Calculated properties

HSE06, with the vacuum from r²SCAN run on Sc4O5S(0001) surface (space group P-3m1, no. 164) finished: HSE06 ionization potential = 5.91 eV, EA (HSE06) = 2.71 eV
HSE06, with the vacuum from r²SCAN+rVV10 run on AlAsO4(01-12) surface (space group R32, no. 155) finished: HSE06 ionization potential = 10.45 eV, EA (HSE06) = 5.21 eV
HSE06, with the vacuum from r²SCAN+rVV10 run on InTcO4(TeO3) (space group P-3, no. 147), (0001)-oriented surface finished: HSE06 ionization potential = 6.26 eV, electron affinity χ of the lowest-energy surface calculated with HSE06 = 2.91 eV
HSE06, with the vacuum from r²SCAN+rVV10 run on YBi4O4Cl7 (space group P-1), (001) surface finished: HSE06 ionization potential = 8.23 eV, electron affinity χ of the lowest-energy surface calculated with HSE06 = 4.23 eV